Simulation summary

OH-terminated α-cristobalite SiO2(101) with 4.9 single Si-OH groups per nm², band of the Ru-C stretch of CH bonded to two C and Ru (one mode per cell) at the reacting site before the step O-Ru(C5H5)* + HCOOH → O-Ru(O2CH)* + CpH (earlier: RuCp2 binds at O-H and loses Cp as CpH), lateral cell size 1.6 nm²; r2SCAN+rVV10 (remark: less sure, as it couples to atoms that were held); relative contribution of the named vibration to the band 69 %